DFT results

Q: What does DFT (r2SCAN) give for Ta4VGe3 (I4/mcm)?
A: The electronic DOS in a window of about ±0.4 eV centered on the Fermi energy is 0.505 states/eV per atom.

Q: What does mTASK give for Ca3SiS (Imma, No. 74) (remark: doubtful)?
A: The m_e* is 0.71 m₀.